Compound	Space group	Case	Method	Result
KUF<sub>6</sub>	R-3, #148	(11-20) face, slab thickness = 3.8 Å	DFT (PBEsol)	average distance from each atom to its closest neighbor 2.138 angstrom; separation of the film's two opposite outermost atomic planes 2.790 angstrom; minimum nearest-neighbour distance 2.068 angstrom
CuFeSb	-	(11-20) film, ca. 8 Å thick, outermost copper exchanged for silver	DFT (PBEsol)	average distance from each atom to its closest neighbor 2.510 angstrom; geometric thickness (center to center of the outermost atoms) 7.287 angstrom; shortest interatomic distance between a substituted site and the remainder of the film 2.640 angstrom